wurtzite aluminum nitride, Ta-for-Al substitution (TaAl), charge -1, spin 3/2, about Cs symmetry, nucleus: Al with 4 N at 1.85 to 1.92 Å, 2.93 Å from the atom with the most spin, mean of 2 alike | PBEsol on HSE06 geometries (remark: sensitive to the k-mesh; the isotropic part lacks core polarization) | isotropic ²⁷Al hyperfine coupling a 9.67 MHz | axial ²⁷Al hyperfine coupling b (A∥ = a + 2b) -0.32 MHz
α-Al2O3 [R-3c], Ca on Al's site next to Cl on O's site, charge +2, spin 1, about C1 symmetry, nucleus: Al with 6 O at 1.78 to 2.24 Å, 2.24 Å from the atom with the most spin | PBEsol on HSE06 geometries (remark: the isotropic part lacks core polarization) | isotropic ²⁷Al hyperfine coupling a -6.56 MHz | axial ²⁷Al hyperfine coupling b (A∥ = a + 2b) 0.04 MHz